Calculated properties

rearranged form of amorphous Si3N4 with F and NH, one impact of a neutral 25 eV Ar atom, incident along the normal, aimed at a point 0.1 Å from the middle of the widest gap between the top atoms, on a line that passes 0.24 Å from H 1.7 Å below the top and 0.37 Å from N 2.5 Å below the top, slab at 0 K by r²SCAN molecular dynamics (remark: not checked against measurements; the total energy wasn't well conserved; one trajectory, not a mean; a learned potential made the glass) → final translational energy E_f of scattered Ar 2.10 eV, Ar energy retention on reflection 8.4 %
uncovered Mo(110) substrate, one impact of a neutral 15 eV Ar atom, incident along the normal, on a line that passes 0.87 Å from Mo at the top and 0.84 Å from Mo 2.1 Å below the top, slab at 0 K by r²SCAN molecular dynamics (remark: not checked against measurements; one trajectory, not a mean) → final translational energy E_f of scattered Ar 6.43 eV, Ar energy retention on reflection 42.9 %, angle of reflection θr of Ar relative to the normal 38 degrees, scattering angle θ of reflected argon (from the direction of incidence) 142 degrees
Si(100)-(2×1) surface with all dimers doubly occupied by Cl (one per dimer atom), one impact of a neutral 25 eV Ar atom, incident along the normal, on a line that passes 0.51 Å from Cl 1.9 Å above the top and 0.27 Å from Si at the top, slab at 0 K by r²SCAN molecular dynamics (remark: not checked against measurements; one trajectory, not a mean) → final translational energy E_f of scattered Ar 0.24 eV, Ar energy retention on reflection 1.0 %, angle of reflection θr of Ar relative to the normal 16 degrees, scattering angle θ of reflected argon (from the direction of incidence) 164 degrees
graphite cut parallel to the (0001) plane, one impact of a neutral 42 eV Ar atom, incident along the normal, aimed at a point 0.1 Å from the middle of the widest gap between the top atoms, on a line that passes 1.32 Å from C at the top and 1.36 Å from C at the top, slab at 0 K by r²SCAN molecular dynamics (remark: not checked against measurements; the total energy wasn't well conserved; one trajectory, not a mean) → final translational energy E_f of scattered Ar 5.32 eV, Ar energy retention on reflection 12.7 %
fluorinated monoclinic HfO2(-111), with 18.3 F per nm², one impact of a neutral 25 eV Ar atom, incident along the normal, on a line that passes 1.14 Å from F 1.0 Å above the top and 1.30 Å from Hf 0.5 Å below the top, slab at 0 K by r²SCAN molecular dynamics (remark: not checked against measurements; one trajectory, not a mean) → final translational energy E_f of scattered Ar 3.08 eV, Ar energy retention on reflection 12.3 %, angle of reflection θr of Ar relative to the normal 23 degrees, scattering angle θ of reflected argon (from the direction of incidence) 157 degrees
initially bare Cu(111), after adding 9.1 Cl per nm², one impact of a neutral 25 eV Ar atom, incident along the normal, on a line that passes 0.30 Å from Cu 0.5 Å below the top and 1.30 Å from Cu 2.5 Å below the top, slab at 0 K by r²SCAN molecular dynamics (remark: not checked against measurements; one trajectory, not a mean) → final translational energy E_f of scattered Ar 3.31 eV, Ar energy retention on reflection 13.2 %, angle of reflection θr of Ar relative to the normal 5 degrees, scattering angle θ of reflected argon (from the direction of incidence) 175 degrees